Computed values

[r2SCAN] amorphous SiO2/HfO2 stack with an oxide layer whose cations are 50% aluminum and 50% molybdenum (remark: a learned potential made the glass): change in threshold voltage = -0.012 V, extra thickness = 3.29 Å, energy per cation relative to the crystalline oxide = 0.114 eV
[r2SCAN] a-SiO2/a-HfO2 interface with GaO_x interlayer (remark: a learned potential made the glass): change in threshold voltage = 0.137 V, extra thickness = 2.05 Å, energy per cation relative to the crystalline oxide = 0.316 eV
[r2SCAN] amorphous SiO2/HfO2 with an oxide layer of 50% Ge and 50% Ho (remark: a learned potential made the glass): change in threshold voltage = -0.225 V, extra thickness = 2.60 Å, energy per cation relative to the crystalline oxide = 0.129 eV
[r2SCAN] amorphous SiO2/HfO2 with an oxide layer of 75% Na and 25% Ba (remark: a learned potential made the glass): change in threshold voltage = -1.51 V, extra thickness = 2.00 Å, energy per cation relative to the crystalline oxide = -1.28 eV
[r2SCAN] amorphous SiO2/HfO2 stack with an oxide layer whose cations are 75% titanium and 25% barium (remark: a learned potential made the glass): change in threshold voltage = -0.493 V, extra thickness = 2.57 Å, energy per cation relative to the crystalline oxide = -0.462 eV
[r2SCAN] a-SiO2/a-HfO2 interface with BO_x interlayer (remark: a learned potential made the glass): change in threshold voltage = -0.070 V, extra thickness = 2.22 Å, energy per cation relative to the crystalline oxide = 0.133 eV
[r2SCAN] amorphous SiO2/HfO2 stack with an oxide layer whose cations are 75% tungsten and 25% tantalum (remark: a learned potential made the glass): change in threshold voltage = -0.167 V, extra thickness = 4.13 Å, energy per cation relative to the crystalline oxide = 0.168 eV
[r2SCAN] amorphous SiO2/HfO2 stack with an oxide layer whose cations are 75% beryllium and 25% niobium (remark: a learned potential made the glass): change in threshold voltage = -0.063 V, extra thickness = 1.67 Å, energy per cation relative to the crystalline oxide = 0.396 eV
[r2SCAN] amorphous SiO2/HfO2 with an oxide layer of 50% Al and 50% W (remark: a learned potential made the glass): change in threshold voltage = 0.095 V, extra thickness = 3.17 Å, energy per cation relative to the crystalline oxide = 0.238 eV
[r2SCAN] amorphous SiO2/HfO2 stack with an oxide layer whose cations are 50% lithium and 50% tellurium (remark: a learned potential made the glass): change in threshold voltage = -0.940 V, extra thickness = 2.29 Å, energy per cation relative to the crystalline oxide = -0.496 eV
[r2SCAN] amorphous SiO2/HfO2 with an oxide layer of 75% Na and 25% La (remark: a learned potential made the glass): change in threshold voltage = -1.35 V, extra thickness = 1.87 Å, energy per cation relative to the crystalline oxide = -1.08 eV
[r2SCAN] amorphous SiO2/HfO2 stack with an oxide layer whose cations are 75% tantalum and 25% scandium (remark: a learned potential made the glass): change in threshold voltage = -0.075 V, extra thickness = 3.00 Å, energy per cation relative to the crystalline oxide = 0.179 eV